First-principles data

| compound | symmetry | case | functional | largest spin moment on one atom [μB] | energy relative to the unstrained cell [meV/atom] | mean in-plane stress, positive in tension [GPa] |
|---|---|---|---|---|---|---|
| monoclinic CoTa2O6 (cobalt tantalate) | C2/m | -0.8% biaxial strain parallel to (001) | PBEsol | 2.596 | 1.367 | -2.030 |